DFT results

harmonic transition-state theory on optB88-vdW//rev-vdW-DF2 run on surface reaction hfac(ads) → CF3C(O)CC(CF3)O(ads) + H(ads) on Ru(0001), hfac: hexafluoroacetylacetonate (remark: the same calculation in rev-vdW-DF2 missed its lab check on barriers) finished: log10 of the forward rate constant in s⁻¹ at 200 °C = 5.0, log10 of the forward rate constant in s⁻¹ at 300 °C = 6.6, log10 of the forward rate constant in s⁻¹ at 400 °C = 7.7, log10 of the backward rate constant in site⁻¹ s⁻¹ at 300 °C and unit coverages = 5.7